Simulation summary

amorphous InGaZnO4 of low density (5.24 g/cm³), In atom (neighbours O at 2.07, 2.10, 2.13, 2.16 and 2.32 Å; nearest metal Zn at 2.97 Å; 4.09 Å from the defect) at an O vacancy holding two H (charge +1; as one H on metal and a hydroxyl; the missing O was bonded to 1 In, 1 Ga and 1 Zn; nearest metals Ga at 1.7 Å, Zn at 2.0 Å, Zn at 2.9 Å, In at 3.0 Å and In at 3.6 Å) by r2SCAN meta-GGA (remark: not checked against measurements; a learned potential made the glass; this method's Ga and In couplings were 30 to 70% too small in two measured radicals; the isotropic part lacks core polarization) → ¹¹⁵In isotropic hyperfine coupling constant 268 MHz, principal value of A(¹¹⁵In) with the smallest magnitude 264 MHz, intermediate-magnitude principal value of the ¹¹⁵In hyperfine tensor 264 MHz, principal ¹¹⁵In hyperfine coupling constant of greatest magnitude 275 MHz
a-InGaZnO (In:Ga:Zn = 3:2:1), In atom (neighbours O at 2.08, 2.14, 2.16, 2.16 and 2.25 Å; nearest metal Zn at 3.07 Å; 4.17 Å from the defect) at an O vacancy holding one H (charge 0; as H on metal; the missing O was bonded to 1 In, 1 Ga and 1 Zn; nearest metals Zn at 1.9 Å, Ga at 1.9 Å, In at 2.2 Å, Ga at 3.3 Å and Ga at 3.8 Å) by r2SCAN meta-GGA (remark: not checked against measurements; a learned potential made the glass; this method's Ga and In couplings were 30 to 70% too small in two measured radicals; the isotropic part lacks core polarization; this form is never the stable one in HSE06) → ¹¹⁵In isotropic hyperfine coupling constant 131 MHz, principal value of A(¹¹⁵In) with the smallest magnitude 128 MHz, intermediate-magnitude principal value of the ¹¹⁵In hyperfine tensor 128 MHz, principal ¹¹⁵In hyperfine coupling constant of greatest magnitude 138 MHz
a-InZnO (In:Zn = 1:5), In atom (neighbours O at 2.11, 2.13, 2.19 and 2.19 Å; nearest metal Zn at 3.05 Å; 1.94 Å from the defect) with the most spin in its sphere at an O vacancy (charge +1; the missing O was bonded to 3 In; nearest metals In at 1.9 Å, In at 2.2 Å, In at 2.9 Å, Zn at 3.1 Å and Zn at 3.2 Å) by r2SCAN meta-GGA (remark: not checked against measurements; a learned potential made the glass; it may ionize in a larger cell; this method's Ga and In couplings were 30 to 70% too small in two measured radicals; the isotropic part lacks core polarization; this form is never the stable one in HSE06) → ¹¹⁵In isotropic hyperfine coupling constant 1814 MHz, principal value of A(¹¹⁵In) with the smallest magnitude 1763 MHz, intermediate-magnitude principal value of the ¹¹⁵In hyperfine tensor 1770 MHz, principal ¹¹⁵In hyperfine coupling constant of greatest magnitude 1910 MHz
a-InGaZnO (In:Ga:Zn = 2:1:2), In atom (neighbours O at 2.10, 2.12, 2.12, 2.23, 2.28 and 2.46 Å; nearest metal Ga at 2.93 Å; 5.3 Å from the defect) at an O vacancy (charge +1; the missing O was bonded to 2 In and 1 Ga; nearest metals In at 1.7 Å, In at 2.1 Å, Ga at 2.1 Å, Ga at 3.2 Å and Zn at 3.4 Å) by r2SCAN meta-GGA (remark: not checked against measurements; a learned potential made the glass; it may ionize in a larger cell; this method's Ga and In couplings were 30 to 70% too small in two measured radicals; the isotropic part lacks core polarization; this form is never the stable one in HSE06) → ¹¹⁵In isotropic hyperfine coupling constant 94.0 MHz, principal value of A(¹¹⁵In) with the smallest magnitude 91.6 MHz, intermediate-magnitude principal value of the ¹¹⁵In hyperfine tensor 91.8 MHz, principal ¹¹⁵In hyperfine coupling constant of greatest magnitude 98.4 MHz
a-InZnO (In:Zn = 1:2), In atom (neighbours O at 2.12, 2.14, 2.18, 2.23, 2.31 and 2.32 Å; nearest metal Zn at 3.00 Å; 4.84 Å from the defect) at an O vacancy (charge +1; the missing O was bonded to 2 In and 2 Zn; nearest metals In at 2.0 Å, Zn at 2.3 Å, Zn at 2.5 Å, In at 2.7 Å and Zn at 3.2 Å) by LAK on r²SCAN geometries (remark: not checked against measurements; a learned potential made the glass; it may ionize in a larger cell; the isotropic part lacks core polarization; this form is never the stable one in HSE06) → ¹¹⁵In isotropic hyperfine coupling constant 55.5 MHz, principal value of A(¹¹⁵In) with the smallest magnitude 54.2 MHz, intermediate-magnitude principal value of the ¹¹⁵In hyperfine tensor 54.6 MHz, principal ¹¹⁵In hyperfine coupling constant of greatest magnitude 57.7 MHz
amorphous In-Ga oxide (In:Ga = 1:2), In atom (neighbours O at 2.10, 2.13, 2.15, 2.15 and 2.23 Å; nearest metal Ga at 3.18 Å; 3.82 Å from the defect) at an O vacancy holding one H (charge 0; as H on metal; the missing O was bonded to 3 In and 1 Ga; nearest metals Ga at 1.8 Å, In at 2.2 Å, In at 2.4 Å, In at 2.8 Å and Ga at 3.0 Å) by r2SCAN meta-GGA (remark: not checked against measurements; a learned potential made the glass; this method's Ga and In couplings were 30 to 70% too small in two measured radicals; the isotropic part lacks core polarization; this form is never the stable one in HSE06) → ¹¹⁵In isotropic hyperfine coupling constant 97.0 MHz, principal value of A(¹¹⁵In) with the smallest magnitude 94.0 MHz, intermediate-magnitude principal value of the ¹¹⁵In hyperfine tensor 95.0 MHz, principal ¹¹⁵In hyperfine coupling constant of greatest magnitude 102 MHz
a-InZnO (In:Zn = 1:3), In atom (neighbours O at 2.02, 2.08, 2.10 and 2.12 Å; nearest metal Zn at 2.88 Å; 2.63 Å from the defect) at an O vacancy (charge +1; the missing O was bonded to 1 In and 3 Zn; nearest metals Zn at 1.9 Å, Zn at 1.9 Å, Zn at 2.5 Å, In at 2.6 Å and In at 3.3 Å) by r2SCAN meta-GGA (remark: not checked against measurements; a learned potential made the glass; it may ionize in a larger cell; this method's Ga and In couplings were 30 to 70% too small in two measured radicals; the isotropic part lacks core polarization; this form is never the stable one in HSE06) → ¹¹⁵In isotropic hyperfine coupling constant 93.0 MHz, principal value of A(¹¹⁵In) with the smallest magnitude 92.0 MHz, intermediate-magnitude principal value of the ¹¹⁵In hyperfine tensor 93.0 MHz, principal ¹¹⁵In hyperfine coupling constant of greatest magnitude 95.0 MHz
a-InGaO (In:Ga = 3:1), In atom (neighbours O at 2.06, 2.11, 2.18, 2.26, 2.31 and 2.57 Å; nearest metal In at 3.08 Å; 4.98 Å from the defect) at an O vacancy (charge +1; the missing O was bonded to 1 In and 2 Ga; nearest metals Ga at 1.7 Å, Ga at 2.2 Å, In at 2.2 Å, In at 3.2 Å and Ga at 3.2 Å) by r2SCAN meta-GGA (remark: not checked against measurements; a learned potential made the glass; this method's Ga and In couplings were 30 to 70% too small in two measured radicals; the isotropic part lacks core polarization; this form is never the stable one in HSE06) → ¹¹⁵In isotropic hyperfine coupling constant 112 MHz, principal value of A(¹¹⁵In) with the smallest magnitude 109 MHz, intermediate-magnitude principal value of the ¹¹⁵In hyperfine tensor 110 MHz, principal ¹¹⁵In hyperfine coupling constant of greatest magnitude 116 MHz
a-InGaZnO (In:Ga:Zn = 5:1:6), In atom (neighbours O at 2.13, 2.15, 2.16, 2.23, 2.30 and 2.35 Å; nearest metal Zn at 3.01 Å; 4.98 Å from the defect) at an O vacancy (charge +1; the missing O was bonded to 2 In and 2 Zn; nearest metals In at 1.7 Å, In at 2.1 Å, Zn at 2.4 Å, Zn at 2.7 Å and Zn at 2.9 Å) by LAK on r²SCAN geometries (remark: not checked against measurements; a learned potential made the glass; it may ionize in a larger cell; the isotropic part lacks core polarization; this form is never the stable one in HSE06) → ¹¹⁵In isotropic hyperfine coupling constant 55.2 MHz, principal value of A(¹¹⁵In) with the smallest magnitude 53.2 MHz, intermediate-magnitude principal value of the ¹¹⁵In hyperfine tensor 53.3 MHz, principal ¹¹⁵In hyperfine coupling constant of greatest magnitude 59.1 MHz
a-InZnO (In:Zn = 2:1), In atom (neighbours O at 2.12, 2.15, 2.19, 2.20 and 2.25 Å; nearest metal In at 3.17 Å; 4.87 Å from the defect) at an O vacancy (charge +1; the missing O was bonded to 3 In; nearest metals In at 1.9 Å, In at 2.1 Å, In at 2.2 Å, Zn at 3.5 Å and Zn at 3.6 Å) by HSE06 on r²SCAN geometries (remark: not checked against measurements; a learned potential made the glass; the structure isn't a minimum in HSE06; it may ionize in a larger cell; this method's Ga and In couplings were 30 to 70% too small in two measured radicals; the isotropic part lacks core polarization; this form is never the stable one in HSE06) → ¹¹⁵In isotropic hyperfine coupling constant 89.5 MHz, principal value of A(¹¹⁵In) with the smallest magnitude 87.7 MHz, intermediate-magnitude principal value of the ¹¹⁵In hyperfine tensor 88.0 MHz, principal ¹¹⁵In hyperfine coupling constant of greatest magnitude 93.0 MHz
a-InGaZnO (In:Ga:Zn = 4:2:3), In atom (neighbours O at 2.15, 2.17 and 2.18 Å; H at 1.96 Å; nearest metal In at 2.99 Å; 1.79 Å from the defect) with the most spin in its sphere at an O vacancy holding one H (charge 0; as H on metal; the missing O was bonded to 2 In and 1 Zn; nearest metals In at 1.8 Å, Zn at 2.0 Å, In at 2.2 Å, In at 3.5 Å and Ga at 3.5 Å) by LAK on r²SCAN geometries (remark: not checked against measurements; a learned potential made the glass; it may ionize in a larger cell; the isotropic part lacks core polarization; this form is never the stable one in HSE06) → ¹¹⁵In isotropic hyperfine coupling constant 2523 MHz, principal value of A(¹¹⁵In) with the smallest magnitude 2439 MHz, intermediate-magnitude principal value of the ¹¹⁵In hyperfine tensor 2454 MHz, principal ¹¹⁵In hyperfine coupling constant of greatest magnitude 2677 MHz
a-InGaZnO (In:Ga:Zn = 1:3:6), In atom (neighbours O at 2.17, 2.17, 2.18, 2.19, 2.25 and 2.25 Å; nearest metal Zn at 2.98 Å; 4.71 Å from the defect) at an O vacancy (charge +1; the missing O was bonded to 4 Zn; nearest metals Zn at 1.9 Å, Zn at 2.0 Å, Zn at 2.3 Å, Zn at 2.5 Å and Zn at 2.6 Å) by HSE06 on r²SCAN geometries (remark: not checked against measurements; a learned potential made the glass; it may ionize in a larger cell; this method's Ga and In couplings were 30 to 70% too small in two measured radicals; the isotropic part lacks core polarization; this form is never the stable one in HSE06) → ¹¹⁵In isotropic hyperfine coupling constant 113 MHz, principal value of A(¹¹⁵In) with the smallest magnitude 112 MHz, intermediate-magnitude principal value of the ¹¹⁵In hyperfine tensor 112 MHz, principal ¹¹⁵In hyperfine coupling constant of greatest magnitude 114 MHz
amorphous In-Ga-Zn oxide (In:Ga:Zn = 2:1:1), In atom (neighbours O at 2.10, 2.13, 2.15, 2.22 and 2.23 Å; nearest metal Ga at 2.99 Å; 4.42 Å from the defect) at an O vacancy (charge +1; the missing O was bonded to 3 In; nearest metals In at 1.8 Å, In at 2.1 Å, In at 2.3 Å, In at 3.1 Å and Ga at 3.3 Å) by HSE06 on r²SCAN geometries (remark: not checked against measurements; a learned potential made the glass; it may ionize in a larger cell; this method's Ga and In couplings were 30 to 70% too small in two measured radicals; the isotropic part lacks core polarization; this form is never the stable one in HSE06) → ¹¹⁵In isotropic hyperfine coupling constant 324 MHz, principal value of A(¹¹⁵In) with the smallest magnitude 316 MHz, intermediate-magnitude principal value of the ¹¹⁵In hyperfine tensor 316 MHz, principal ¹¹⁵In hyperfine coupling constant of greatest magnitude 338 MHz
a-InGaZnO (In:Ga:Zn = 3:1:1), In atom (neighbours O at 2.02, 2.07, 2.18 and 2.42 Å; nearest metal In at 3.15 Å; 2.07 Å from the defect) with the most spin in its sphere at an O vacancy (charge +1; the missing O was bonded to 4 In; nearest metals In at 1.9 Å, In at 2.1 Å, In at 2.3 Å, In at 2.8 Å and Zn at 3.8 Å) by r2SCAN meta-GGA (remark: not checked against measurements; a learned potential made the glass; the structure isn't a minimum in HSE06; this method's Ga and In couplings were 30 to 70% too small in two measured radicals; the isotropic part lacks core polarization; this form is never the stable one in HSE06) → ¹¹⁵In isotropic hyperfine coupling constant 2011 MHz, principal value of A(¹¹⁵In) with the smallest magnitude 1942 MHz, intermediate-magnitude principal value of the ¹¹⁵In hyperfine tensor 1943 MHz, principal ¹¹⁵In hyperfine coupling constant of greatest magnitude 2148 MHz
amorphous In-Ga oxide (In:Ga = 2:1), In atom (neighbours O at 2.05, 2.06 and 2.11 Å; nearest metal In at 3.09 Å; 2.18 Å from the defect) at an O vacancy (charge +1; the missing O was bonded to 4 In; nearest metals In at 2.1 Å, In at 2.2 Å, In at 2.3 Å, In at 2.7 Å and Ga at 3.6 Å) by r2SCAN meta-GGA (remark: not checked against measurements; a learned potential made the glass; this method's Ga and In couplings were 30 to 70% too small in two measured radicals; the isotropic part lacks core polarization; this form is never the stable one in HSE06) → ¹¹⁵In isotropic hyperfine coupling constant 1139 MHz, principal value of A(¹¹⁵In) with the smallest magnitude 1082 MHz, intermediate-magnitude principal value of the ¹¹⁵In hyperfine tensor 1089 MHz, principal ¹¹⁵In hyperfine coupling constant of greatest magnitude 1246 MHz
a-InGaZnO (In:Ga:Zn = 1:3:2), In atom (neighbours O at 2.11, 2.12, 2.18, 2.19, 2.29 and 2.44 Å; nearest metal Ga at 2.97 Å; 2.44 Å from the defect) at an O vacancy (charge +1; the missing O was bonded to 1 In and 3 Ga; nearest metals Ga at 1.6 Å, Ga at 1.8 Å, Ga at 2.3 Å, In at 2.4 Å and Ga at 3.2 Å) by r2SCAN meta-GGA (remark: not checked against measurements; a learned potential made the glass; this method's Ga and In couplings were 30 to 70% too small in two measured radicals; the isotropic part lacks core polarization; this form is never the stable one in HSE06) → ¹¹⁵In isotropic hyperfine coupling constant -43.7 MHz, principal value of A(¹¹⁵In) with the smallest magnitude -41.7 MHz, intermediate-magnitude principal value of the ¹¹⁵In hyperfine tensor -43.9 MHz, principal ¹¹⁵In hyperfine coupling constant of greatest magnitude -45.5 MHz
a-InGaZnO (In:Ga:Zn = 5:1:3), In atom (neighbours O at 2.11, 2.19, 2.21, 2.25, 2.34 and 2.42 Å; nearest metal Ga at 3.03 Å; 4.7 Å from the defect) at an O vacancy (charge +1; the missing O was bonded to 2 In, 1 Ga and 1 Zn; nearest metals Ga at 1.8 Å, Zn at 2.0 Å, In at 2.5 Å, In at 3.0 Å and Ga at 3.5 Å) by HSE06 on r²SCAN geometries (remark: not checked against measurements; a learned potential made the glass; this method's Ga and In couplings were 30 to 70% too small in two measured radicals; the isotropic part lacks core polarization; this form is never the stable one in HSE06) → ¹¹⁵In isotropic hyperfine coupling constant 32.7 MHz, principal value of A(¹¹⁵In) with the smallest magnitude 31.8 MHz, intermediate-magnitude principal value of the ¹¹⁵In hyperfine tensor 32.5 MHz, principal ¹¹⁵In hyperfine coupling constant of greatest magnitude 33.9 MHz
amorphous In-Ga-Zn oxide (In:Ga:Zn = 2:3:1), In atom (neighbours O at 2.10, 2.14, 2.14, 2.19, 2.24 and 2.47 Å; nearest metal Zn at 3.01 Å; 4.21 Å from the defect) at an O vacancy (charge +1; the missing O was bonded to 1 In, 1 Ga and 1 Zn; nearest metals In at 1.9 Å, Zn at 2.3 Å, Ga at 2.6 Å, In at 3.0 Å and In at 3.2 Å) by LAK on r²SCAN geometries (remark: not checked against measurements; a learned potential made the glass; the isotropic part lacks core polarization; this form is never the stable one in HSE06) → ¹¹⁵In isotropic hyperfine coupling constant 59.0 MHz, principal value of A(¹¹⁵In) with the smallest magnitude 58.3 MHz, intermediate-magnitude principal value of the ¹¹⁵In hyperfine tensor 58.7 MHz, principal ¹¹⁵In hyperfine coupling constant of greatest magnitude 59.9 MHz
a-InGaO (In:Ga = 1:5), In atom (neighbours O at 2.09, 2.15, 2.33 and 2.44 Å; nearest metal Ga at 2.85 Å; 3.11 Å from the defect) with the most spin in its sphere at an O vacancy holding one H (charge 0; as H on metal; the missing O was bonded to 3 Ga; nearest metals Ga at 1.7 Å, Ga at 1.9 Å, Ga at 2.2 Å, In at 3.1 Å and Ga at 3.4 Å) by HSE06 on r²SCAN geometries (remark: not checked against measurements; a learned potential made the glass; this method's Ga and In couplings were 30 to 70% too small in two measured radicals; the isotropic part lacks core polarization; this form is never the stable one in HSE06) → ¹¹⁵In isotropic hyperfine coupling constant 6785 MHz, principal value of A(¹¹⁵In) with the smallest magnitude 6705 MHz, intermediate-magnitude principal value of the ¹¹⁵In hyperfine tensor 6708 MHz, principal ¹¹⁵In hyperfine coupling constant of greatest magnitude 6941 MHz
amorphous In-Ga-Zn oxide (In:Ga:Zn = 3:1:2), In atom (neighbours O at 2.12, 2.12 and 2.16 Å; H at 2.25 Å; nearest metal In at 3.11 Å; 1.95 Å from the defect) with the most spin in its sphere at an O vacancy holding one H (charge 0; as H on metal; the missing O was bonded to 3 In; nearest metals In at 2.0 Å, In at 2.2 Å, In at 2.4 Å, Zn at 3.4 Å and Zn at 3.5 Å) by r2SCAN meta-GGA (remark: not checked against measurements; a learned potential made the glass; it may ionize in a larger cell; this method's Ga and In couplings were 30 to 70% too small in two measured radicals; the isotropic part lacks core polarization; this form is never the stable one in HSE06) → ¹¹⁵In isotropic hyperfine coupling constant 6851 MHz, principal value of A(¹¹⁵In) with the smallest magnitude 6779 MHz, intermediate-magnitude principal value of the ¹¹⁵In hyperfine tensor 6786 MHz, principal ¹¹⁵In hyperfine coupling constant of greatest magnitude 6987 MHz
a-InGaZnO (In:Ga:Zn = 4:1:1), In atom (neighbours O at 2.10, 2.12, 2.14, 2.22, 2.26 and 2.28 Å; nearest metal Ga at 2.93 Å; 4.94 Å from the defect) at an O vacancy (charge +1; the missing O was bonded to 3 In and 1 Zn; nearest metals In at 2.0 Å, In at 2.3 Å, Zn at 2.4 Å, In at 2.4 Å and Zn at 3.2 Å) by LAK on r²SCAN geometries (remark: not checked against measurements; a learned potential made the glass; it may ionize in a larger cell; the isotropic part lacks core polarization; this form is never the stable one in HSE06) → ¹¹⁵In isotropic hyperfine coupling constant 85.0 MHz, principal value of A(¹¹⁵In) with the smallest magnitude 82.0 MHz, intermediate-magnitude principal value of the ¹¹⁵In hyperfine tensor 82.0 MHz, principal ¹¹⁵In hyperfine coupling constant of greatest magnitude 89.0 MHz
a-InZnO (In:Zn = 5:1), In atom (neighbours O at 2.13, 2.14, 2.17, 2.22, 2.26 and 2.27 Å; nearest metal In at 3.14 Å; 3.04 Å from the defect) at interstitial H (charge 0; as H on metal; nearest metals Zn at 1.9 Å, Zn at 2.8 Å, Zn at 3.0 Å, In at 3.0 Å and In at 3.1 Å) by LAK on r²SCAN geometries (remark: a learned potential made the glass; the isotropic part lacks core polarization; this form is never the stable one in HSE06) → ¹¹⁵In isotropic hyperfine coupling constant -49.2 MHz, principal value of A(¹¹⁵In) with the smallest magnitude -48.0 MHz, intermediate-magnitude principal value of the ¹¹⁵In hyperfine tensor -48.7 MHz, principal ¹¹⁵In hyperfine coupling constant of greatest magnitude -51.0 MHz
a-InGaO (In:Ga = 1:1), metal with the most spin at an O vacancy (charge +1) by HSE06 on r²SCAN geometries (remark: not checked against measurements; a learned potential made the glass; this method's Ga and In couplings were 30 to 70% too small in two measured radicals; the isotropic part lacks core polarization; such forms are almost never the stable ones; some sites may ionize in a larger cell) → isotropic ¹¹⁵In hyperfine coupling (mean over 12 sites where that is In) 3772 MHz, ¹¹⁵In isotropic hyperfine parameter a_iso (lower end of the range over 12 sites where that metal is In) 2042 MHz, maximum ¹¹⁵In a_iso across the 12 sites where that metal is indium 7983 MHz, scatter (1σ) of the isotropic ¹¹⁵In hyperfine coupling (over 12 sites where that is In) 2117 MHz
a-InGaZnO (In:Ga:Zn = 2:1:3), In atom (neighbours O at 2.05, 2.13, 2.20 and 2.20 Å; nearest metal Zn at 3.18 Å; 3.45 Å from the defect) with the most spin in its sphere at an O vacancy holding one H (charge 0; as H on metal; the missing O was bonded to 2 In and 1 Zn; nearest metals Zn at 1.8 Å, In at 2.1 Å, In at 2.3 Å, In at 3.4 Å and Zn at 3.4 Å) by HSE06 on r²SCAN geometries (remark: not checked against measurements; a learned potential made the glass; it may ionize in a larger cell; this method's Ga and In couplings were 30 to 70% too small in two measured radicals; the isotropic part lacks core polarization; this form is never the stable one in HSE06) → ¹¹⁵In isotropic hyperfine coupling constant 1757 MHz, principal value of A(¹¹⁵In) with the smallest magnitude 1696 MHz, intermediate-magnitude principal value of the ¹¹⁵In hyperfine tensor 1697 MHz, principal ¹¹⁵In hyperfine coupling constant of greatest magnitude 1877 MHz